First-principles data

According to rev-vdW-DF2, the reaction Cu(dmap)2* → Cu(CH3N(CH3)CH2C(CH3)O)(dmap)* + H* on Al-terminated θ-CuAl2(001) precovered with 16.4 H per nm² (1.83 nm² cell, dmap: 1-dimethylamino-2-propoxide) (remark: this method missed its lab check on clean surfaces' barriers; the saddle has no imaginary mode on a rigid slab; the surface itself rearranges; the layer rearranges into a higher form than its reference, and a lower one may exist; may include a further rebuilding of the surface) has a saddle-point energy with respect to the gaseous reactant of -1.64 eV.
At the transition-state theory on r2SCAN+rVV10 level, a single Mo adatom on Al(111) with Sn in a quarter of its top layer (remark: not checked against measurements; a lower route may have been missed; the adatom is metastable, as it's lower once it enters or rearranges the surface; the adatom is partly embedded, or the surface buckles under it; the added element's arrangement is assumed; the prefactor is assumed, and may be tenfold off) shows a single-path hopping rate in the most favourable direction at 25 °C of 6.6e-10 s⁻¹, a single-path hopping rate in the most favourable direction at 100 °C of 2.2e-05 s⁻¹, a single-path hopping rate in the most favourable direction at 250 °C of 3.3 s⁻¹ and a single-path hopping rate in the most favourable direction at 400 °C of 2600 s⁻¹.
At the optB88-vdW on rev-vdW-DF2 geometries level, an ordered monolayer of the thiol C8H18S (R-SH → RS* + ½ H2, R = octyl) on bare β-Mo$_2$N(001) (remark: this kind of calculation missed its lab check; r2SCAN+rVV10's magnetism here may be an artefact) shows a grafting density σ with the lower energy per molecule (tested at 3.69 and 5.54) of 3.69 molecules/nm².
At the DD-PBE0 on HSE06 geometries level, C on O's site next to N on O's site in HfZrO4 in Pc (polar orthorhombic phase, Hf and Zr in alternate (001) planes, charge 0, spin 1/2, on the O site with 2 Hf and 2 Zr at a mean 2.19 Å and the O site with 2 Hf and 2 Zr at a mean 2.19 Å, about C1 symmetry, nucleus: Zr with 6 O at 2.01 to 2.77 Å, 1 N at 2.17 Å and 1 C at 2.20 Å, 2.2 Å from the atom with the most spin) shows a ⁹¹Zr quadrupole coupling constant C$_Q$ of 64.4 MHz and a site spin magnetisation (Voronoi-cell integration) of 0.007 electrons.
At the RPBE//rev-vdW-DF2 level, the reaction Ir(cod)(Cp)* → Ir(Cp)* + cod* on Ir(211) (cod: 1,5-cyclooctadiene) (remark: this method puts whole depositions too far uphill; an adsorbate's ring lies on the surface, and has nearly left its metal) shows a reaction energy relative to isolated adsorbed species, without coadsorbate interactions of -1.78 eV.
According to r2SCAN on r2SCAN+rVV10 geometries, intact adsorbed HfCl4 on hydroxylated monoclinic HfO2(001), with 7.6 bridging OH per nm² (coverage 0.95 per nm²) (remark: partly dissociated, with a bond stretched by over 18%) has a ΔE$_{vac}$ relative to the adsorbate-free surface of 1.28 eV.
At the HISS level, an O vacancy near the interface of SiO2 on Si(001) (model 3) (0.9 Å into the Si from interface 1, total charge 0, reaction: among the atoms of Si-Si + NH3, a step that breaks N-H and forms Si-H) (remark: one path at one site in one model; a more direct path may be much lower; not checked against measurements) shows a forward activation energy of 0.43 eV and a reverse activation energy of 0.97 eV.
According to DFT (r2SCAN), the B-P pair (B$_{Ga}$–P$_{N}$) in hexagonal GaN (Cs geometry, charge q = 0) has an average distance between the defect B atom and 3 neighboring N atoms of 1.641 Å and a total magnetic moment (spin contribution) of 0 μ_B.
At the r2SCAN+rVV10 level, Ge,Ce co-doped antipolar orthorhombic Pbca Hf$_{0.5}$Zr$_{0.5}$O$_2$ with 3.12% Ge and 3.12% Ce on the cation sites (fully relaxed Hf$_{15}$Zr$_{15}$GeCeO$_{64}$ supercell, one special quasi-random structure) shows a mean atomic charge of Ge from Bader analysis of 2.48 e, a mean atomic charge of Hf from Bader analysis of 2.73 e, a mean atomic charge of Zr from Bader analysis of 2.69 e, a mean atomic charge of Ce from Bader analysis of 2.41 e and a mean atomic charge of O from Bader analysis of -1.35 e.
According to r2SCAN ΔSCF on r2SCAN+rVV10 geometries, a Sb atom (in HIOSb; bonded to O and I, and to O of the surface) of the adsorbed product of the step O-SbI2* + H2O → O-SbI(OH)* + HI (earlier: SbI3 binds at O-H and loses I as HI) on α-cristobalite SiO2(101) with 4.9 single silanols per nm² (coverage 0.61 per nm²) (remark: not checked against measurements; the product may have lower forms; less sure, as electrons probably drifted into a level that the hole pulls down) has a Sb 3d5/2 core-level shift with respect to Sb bound to 3 I atoms in gaseous SbI$_3$ of 0.23 eV and a final-state contribution to the Sb 3d5/2 core-level shift relative to Sb bonded to 3 I in gas-phase SbI$_3$ of 0.04 eV.
According to ωB97X-D3(BJ), the transition state of the gas-phase reaction MoH2Cp2 + Si(CH3)(OSiH3)3 → MoH2(CH3)Cp + Si(OSiH3)3(cyclo[CHCHCHCHCH]) (singlet path, step 2 of 2; second reactant: a molecular model of a methyl; surface modeled: a low-k organosilicate) has an absolute value of the imaginary frequency of 64 1/cm, a bond length d_Mo–Si of the additional bond between the two reacting species of 2.85 Å, a MBO(Mo–Si) for the additional bond between reactants 1 and 2 of 0.37, a bond length d_H–Si of the additional bond between the two reacting species of 1.98 Å, a MBO(H–Si) for the additional bond between reactants 1 and 2 of 0.22 and a sum of Hirshfeld charges on the atoms of the first reactant of 0.30 e.
At the hybrid DFT (HSE06) level, a Si dangling bond (backed by three C) with Al in place of the Si near the interface of SiO2 on the polar faces of 4H-SiC (0.8 Å into the 4H-SiC from interface 1, the Si face, (0001), of 4H-SiC against SiO2) (remark: one site in one model) shows a net spin moment of the cell at charge 0 of 0.00 μ_B, a nearest-neighbor distance of the Al atom, to C, charge state 0 of 1.927 Å and an IAO charge of the Al atom, charge state 0 of 0.95 e.
At the r2SCAN+rVV10 on rescaled rev-vdW-DF2 geometries level, Nb substituting for one Si atom in the top layer of the Co/Si-terminated CoSi$_2$(110) surface (remark: the same calculation in rev-vdW-DF2 missed its lab check on pure metals) shows a reaction energy ΔE for host + Nb(s) → Nb-substituted host + Si(s) of 0.84 eV and a seg. energy (ref. like site at depth 3.8 Å, negative favors this site) of 0.26 eV.
At the DFT (r2SCAN) level, an O atom (bonded to 1 In and 3 Zn; 3.32 Å from the defect) at an O vacancy (charge 0; the missing O was bonded to 4 Zn; nearest metals Zn at 1.6 Å, Zn at 1.6 Å, Zn at 1.7 Å, Zn at 2.1 Å and Ga at 3.5 Å) in amorphous phase of In-Ga-Zn-O with 5:1:6 cation stoichiometry (remark: not checked against measurements; a learned potential made the glass; with the core hole its sign may differ) shows an initial-state O 1s binding energy relative to the average for oxygen in the defect-free film of -0.10 eV and an initial-state oxygen 1s core-electron binding energy minus that of the same atom without the defect of -0.31 eV.
According to r2SCAN on r2SCAN+rVV10 geometries, a Zn atom (in C2H5Zn; bonded to C, and to 3 Co of the surface) of the adsorbed product of the step ZnEt2 → ZnEt* + Et* on clean (0001) surface of cobalt (adsorbed at an areal density of 1.19/nm²) (remark: the product may have lower forms) has a Q$_{Bader}$ of Zn (ground state) of 0.45 e, a final-state partial charge on Zn from Bader analysis, including the charge of the core hole of 0.70 e and a number of electrons gained by the adsorbate on core-hole formation from Bader analysis, which overestimates the charge transfer of 0.82.
According to ωB97X-D3(BJ), the exchange reaction TaH$_3$I$_2$(g) + AlH$_3$(g) → TaH$_4$I(g) + AlH$_2$I(g) has a r(Ta–H) for the bond formed in the first product of 1.75 Å, a Mayer bond order of the first product's new tantalum–hydrogen bond of 0.97, a net atomic charge of Ta in the first product by Hirshfeld partitioning of 0.52 e, a r_Al–I (new bond in product 2) of 2.45 Å, a BO_Mayer(Al–I) of the new bond in product 2 of 1.20 and a Hirshfeld partial charge q(Al) in the second product of 0.46 e.
At the harmonic transition-state theory on RPBE//rev-vdW-DF2 level, the reaction HCHO* → HCO* + H* on Mo(110) precovered with 10.7 O per nm² (1.12 nm² cell) (remark: the layer has a lower arrangement that the search missed; any barrier to entering the layer is left out) shows a log₁₀ of the reaction probability per gas-surface collision at 300 °C, without blocking by the layer of -1.8.
According to r2SCAN with HSE06 band edges, Na substituting for Ge in zinc-blende GeSi in No. 216 (dopant-favourable growth limit, (Δμ_Na, Δμ_Ge) = (-0.42, 0) eV with respect to the elements) (remark: not checked against measurements) has a ΔE$_f$(q = +1) with the Fermi energy at the VBM of 4.13 eV, a ΔE$_f$(q = 0) with the Fermi energy at the VBM of 4.40 eV, a ΔE$_f$(q = -2) with the Fermi energy at the VBM of 5.76 eV, a ΔE$_f$(q = -3) with the Fermi energy at the VBM of 6.97 eV and a defect formation energy at mid-gap of 4.40 eV.
At the HSE06 on r2SCAN+rVV10 geometries level, γ-InSe (R3m) with 6.25 at.% of the In sublattice occupied by Cd (1.1×10^21 cm^-3) (bulk, supercell with neutral dopants, site next to 3 Se and 1 In in the lower (−z) half-layer, fixed undoped r2SCAN+rVV10 lattice, Wyckoff site symmetry 3m, spin-orbit coupling omitted) (remark: not checked against measurements; another form is close in energy, and other methods may prefer it) shows a ΔE$_V$ on doping (host-core aligned) of 0.209 eV, an unfolded spectral weight of the valence band maximum of 93 %, a Cd character of the VBM of 2.6 %, a ΔE$_{CBM}$ (doped minus undoped, host cores aligned) of 0.097 eV, a remaining spectral weight at the bottom of the conduction band of 96 % and a Cd character at the bottom of the conduction band of 1.1 %.
At the harmonic transition-state theory on optB88-vdW//rev-vdW-DF2 level, the reaction Ru(acac)2(CO)2* → Ru(acac)(CO)2* + acac* on Ru(10-15) precovered with 8.9 H per nm² (1.69 nm² cell, acac: acetylacetonate) (remark: the same calculation in rev-vdW-DF2 missed its lab check on clean surfaces' barriers; the barrier may be too high, as the path starts above the reactants' lowest state; DFT didn't follow the whole path; may be too fast, as any rise to the separated fragments isn't counted) shows a log10 of the forward rate coefficient in s⁻¹ at 200 °C of 6.2, a log10 of the forward rate coefficient in s⁻¹ at 300 °C of 7.3 and a log10 of the forward rate coefficient in s⁻¹ at 400 °C of 8.1.
According to PBEsol on rescaled r2SCAN geometries, a free-standing 0.22 nm thick (100) film of TaC in Fm-3m (1 atomic layer) has a max. site magnetic moment of 0.58 μ_B, a minimum atomic magnetic moment m$_{min}$ (negative when opposite to the largest moment) of -0.05 μ_B and a signed sum of atomic magnetic moments in the 2-atom cell of 0.53 μ_B.
At the ωB97X-D3(BJ) level, the gas-phase abstraction Rh(acac)(cod) + CH3 → Rh(cyclo[CH2CH2CHCHCH2CHCHCH])(acac) + CH4 (acac: acetylacetonate, cod: 1,5-cyclooctadiene) shows a doublet TS entropy relative to isolated reactants (T = 298 K, p = 1 bar) of -130.2 J/(mol K) and a zero-point energy of the doublet transition state relative to the separated reactants of -3.4 kJ mol⁻¹.
At the harmonic transition-state theory on optB88-vdW//rev-vdW-DF2 level, C$_2$H$_6$(ads) → 2 CH$_3$(ads) on Mo$_5$Si$_3$(110) with Si termination (remark: the same calculation in rev-vdW-DF2 missed its lab check on barriers) shows a log10 of the forward rate coefficient in s⁻¹ at 200 °C of -13.8, a log10 of the forward rate coefficient in s⁻¹ at 300 °C of -9.2, a log10 of the forward rate coefficient in s⁻¹ at 400 °C of -5.9, a log10 k$_b$ (s⁻¹ per site, unit coverages) at 300 °C of -9.0 and a reactive sticking coefficient at 300 °C (log10) of -20.4.
At the rev-vdW-DF2//r2SCAN+rVV10 level, SiH$_2$I$_2$ on clean GaAs(110) (non-dissociative adsorption, θ = 0.74 nm⁻²) (remark: the same calculation in r2SCAN+rVV10 missed its lab check; at best metastable, as a reacted form is lower in r2SCAN+rVV10) shows an adsorption energy, defined as E(adsorbate/surface) − E(surface) − E(free adsorbate) of -0.72 eV.